DFT (PBE) run on CaMoF₅ (C2/c) finished: V/N = 16.2 Å³/atom
r2SCAN linear response run on CaFe2S4 (Cccm) finished: linear-response magnon bandwidth W = 212 meV, Curie-Weiss temperature from linear response = -1915 K, spin-wave speed c from linear-response exchange parameters = 101.0 km s⁻¹
hybrid DFT (HSE06) run on CaSiB₂O₆ (P1) finished: calculated band gap E_g = 7.14 eV
PBE, unrelaxed run on Mn₂O(CN₂) (C2) finished: mean altermagnetic band splitting calculated with PBE = 0.104 eV, PBE maximum altermagnetic splitting ΔE_max = 0.41 eV, maximum local magnetic moment (PBE) = 3.81 μ_B